DFT results

Compound  Symmetry  System  Theory  Remark  Result
As2In3NaS2  #115  -  PBEsol  -  mh* (harmonic average over directions) 0.138 mₑ; Hill shear modulus 15.46 GPa; polycrystalline Young's modulus (Hill) 41.52 GPa; single-crystal elastic constant C11 82.49 GPa; single-crystal elastic constant C12 19.09 GPa
B3 MgTe  -  under 1.5 GPa  PBEsol  -  mh* (harmonic average over directions) 0.405 mₑ
C14H12F4At2N2  #14  -  LDA  doubtful  mh* (harmonic average over directions) 3.003 mₑ
C2CuN3  #63  applied [001]–[100] shear of +3.6%  r²SCAN  doubtful  mh* (harmonic average over directions) 1.012 mₑ